First-principles data

r²SCAN+U shifted to the HSE06 gap run on V2O3F3 (space group P1) finished: n(589 nm) at 35° from the b axis = 1.90, RI at 589 nm (vibration direction 35° from a) = 2.30, principal refractive index at 589 nm (axis inclined 43° to c) = 2.39
r²SCAN+U run on AlMn3Li2O8 (space group C2/m) finished: calculated smallest direct band-gap energy E_g,dir = 1.27 eV
r²SCAN run on SnScF7 (space group P21/c) finished: effective mass of electrons at an angle of 17° to the normal of the ab plane = 1.1 m₀, electron effective mass m_e* along the b direction = 1.4 m₀, electron effective mass at 17° from the a axis = 1.6 m₀
r²SCAN run on Zr4Mg2Sc (space group Cmmm) finished: electric field gradient (EFG) V_zz at scandium nuclei = -1.63 ×10²¹ V/m², quadrupole asymmetry parameter for scandium = 0.15, Sc quadrupolar coupling constant C_Q (absolute value) = 8.69 MHz, max. NQR freq. (Sc) = 1.86 MHz, electric field gradient (EFG) V_zz at magnesium nuclei = -0.87 ×10²¹ V/m², quadrupole asymmetry parameter for magnesium = 0.97
r²SCAN run on GaFe8Ti2Mg (space group R3m) finished: modulus of rigidity = 81.5 GPa, E = 197 GPa, Poisson's ratio σ = 0.21, crystallographic density D_x = 6.74 g/cc, bulk modulus B = 112 GPa, elastic anisotropy index Aᵁ = 0.16
r²SCAN run on Al2Ca3Ge4 (space group C2/m) finished: C44 = 31.9 GPa, C55 = 43.0 GPa, C66 = 43.3 GPa, C15 = 1.4 GPa, C25 = -7.3 GPa, C35 = -1.2 GPa
r²SCAN shifted to the HSE06 gap run on Zn2Ba2AsPO (space group Cm) finished: calculated offset of the absorption onset above the band gap = 0.49 eV, threshold energy for direct absorption of 10 per micrometer = 2.72 eV, α at 589 nm (direct transitions only) = 1.7 per μm, ideal solar cell efficiency for a 0.5 μm thick absorber with direct absorption only = 18.7 %
r²SCAN+rVV10 shifted to the HSE06 gap run on C7H9Cl2GaN (space group C2/m) finished: n_b(589 nm) = 1.63, RI at 589 nm (vibration direction 6° from a) = 1.79, principal refractive index at 589 nm (axis nearly normal to the ab plane) = 1.86
r²SCAN + spin-orbit coupling run on Cu3FrSeS (space group P3m1) finished: magnitude of the valence-band spin splitting = 0.00 meV, conduction-band spin splitting Δ_c = 0.00 meV, spin-splitting coefficient α for conduction electrons = 0.12 eV Å
r²SCAN+rVV10 run on SnTe2Se (space group Cmcm) finished: bare Drude plasma energy = 3.70 eV, smallest eigenvalue of the unscreened plasma frequency tensor = 1.27 eV, lowest bulk plasmon energy = 16.19 eV, opaque-surface solar absorptance α_sol = 44 %, visible light transmission (VLT) through a 10 nm film = 22 %, spectral width of the hyperbolic regime = 0.00 eV
r²SCAN run on HfCaSiO5 (space group C2/c) finished: energy separation between the two highest valence bands = 0.03 eV
r²SCAN run on Y2NiAuGa4 (space group Amm2) finished: average volume of yttrium atoms by Bader partitioning = 15.3 Å3, average volume of nickel atoms by Bader partitioning = 16.9 Å3, average volume of gold atoms by Bader partitioning = 24.3 Å3, average volume of gallium atoms by Bader partitioning = 18.1 Å3
r²SCAN+rVV10 run on C30H38O6 (space group P-1) finished: average Bader charge of C = 0.17 e, average Bader charge of H = 0.06 e, average Bader charge of O = -1.19 e
r²SCAN run on EuCm3(PO4)4 (space group Cm) finished: M_tot = 13 μB per formula unit, magnetic polarization J = 0.49 T
r²SCAN run on Al4NiSc5 (space group P4/mmm) finished: electric field gradient (EFG) V_zz at nickel nuclei = -0.65 ×10²¹ V/m², quadrupole asymmetry parameter for nickel = 0.00, Ni quadrupolar coupling constant C_Q (absolute value) = 2.55 MHz, max. NQR freq. (Ni) = 1.28 MHz
r²SCAN+U+rVV10 run on CoInCl6 (space group C2) finished: average electron effective mass = 4.10 m₀
r²SCAN run on Pb2GaAlS5 (space group Cmc21) finished: average volume of lead atoms by Bader partitioning = 24.3 Å3, average volume of gallium atoms by Bader partitioning = 12.2 Å3, average volume of aluminum atoms by Bader partitioning = 5.1 Å3, average volume of sulfur atoms by Bader partitioning = 27.3 Å3
r²SCAN+rVV10 run on C12H16CaCl2N4O4 (space group C2/c) finished: ΔE_hull = 157 meV per atom, E_coh per atom = 4.78 eV/atom, crystallographic density D_x = 1.61 g/cc
r²SCAN run on Zn2Pt2ScCa (space group P-3m1) (remark: metallic, and in good metals electrons carry most of the heat) finished: Pugh's ratio B/G = 3.73, longitudinal speed of sound = 3.54 km/s, shear-wave speed c_s = 1.57 km/s, average acoustic velocity = 1.78 km/s, θ_Debye = 198 K, glass limit of κ_lat = 0.52 W/(m K)
r²SCAN run on Cu7Zn (space group Fm-3m) finished: bare Drude plasma energy = 8.43 eV, lowest bulk plasmon energy = 10.35 eV, plasmonic figure of merit −ε′/ε″ at 633 nm = 2.0, opaque-surface solar absorptance α_sol = 18 %, visible light transmission (VLT) through a 10 nm film = 43 %, average interband ε₂ between 800 and 2500 nm = 11
r²SCAN+rVV10 run on AuS (space group C2/m) finished: d_NN(Au–S) = 2.30 angstrom
r²SCAN+rVV10 run on (H3O)C2O2Cl3·5H2O (space group P-1) finished: ΔE_hull = 97 meV per atom, E_coh per atom = 3.74 eV/atom, crystallographic density D_x = 1.71 g/cc
r²SCAN run on Cu4Ba2Te4O11Cl4 (space group P-1) finished: ΔE_hull = 0.0 meV per atom, E_coh per atom = 4.02 eV/atom, crystallographic density D_x = 5.07 g/cc, formation energy with SOC = -1.409 eV/atom
r²SCAN + spin-orbit coupling run on AlFeZr (space group Imma) finished: spin magnetisation = 0.34 T
r²SCAN+rVV10 run on PaNCl (space group Pmmn) finished: magnetic polarization J = 0.17 T
r²SCAN run on Bi3TiTaO9 (space group P21) finished: C11 = 191 GPa, C12 = 16.9 GPa, C13 = 61.6 GPa, C22 = 156 GPa, C23 = 40.0 GPa, C33 = 123 GPa
r²SCAN run on Ni3Si (space group P63/mmc) finished: C11 = 378 GPa, C12 = 172 GPa, C13 = 159 GPa, C33 = 422 GPa, C44 = 47.6 GPa
GW (G0W0 from r²SCAN) run on BaHfAs2O8 (space group C2/m) finished: calculated smallest direct band-gap energy E_g,dir = 7.25 eV, QP weight at the VBM = 0.78, quasiparticle weight at the conduction band minimum = 0.84, calculated band gap including spin-orbit coupling = 7.22 eV, calculated lowest direct bandgap including spin-orbit interaction = 7.25 eV
r²SCAN run on AlIr4La2Si3 (space group P-4m2) finished: interband imaginary permittivity ε″ at 0.5 eV = 41, interband imaginary permittivity ε″ at 0.75 eV = 36, interband imaginary permittivity ε″ at 1 eV = 31, interband imaginary permittivity ε″ at 1.25 eV = 21, interband imaginary permittivity ε″ at 1.5 eV = 25, interband imaginary permittivity ε″ at 2 eV = 14
r²SCAN+rVV10 run on C13H14N2O5S (space group P-1) finished: d_NN(C–S) = 1.68 angstrom
r²SCAN run on In5TiSc6 (space group Cmmm) finished: N_3d(E_F) of Sc in states/(eV·Sc atom) = 0.84, N_3d(E_F) of Ti in states/(eV·Ti atom) = 0.36, N_5s(E_F) of In in states/(eV·In atom) = 0.013, N_5p(E_F) of In in states/(eV·In atom) = 0.17
r²SCAN run on CuNi2Gd2 (space group Immm) finished: Ni quadrupolar coupling constant C_Q (absolute value) = 24.1 MHz, max. NQR freq. (Ni) = 12.2 MHz, electric field gradient (EFG) V_zz at copper nuclei = -5.77 ×10²¹ V/m², quadrupole asymmetry parameter for copper = 1, Cu quadrupolar coupling constant C_Q (absolute value) = 30.7 MHz, max. NQR freq. (Cu) = 17.7 MHz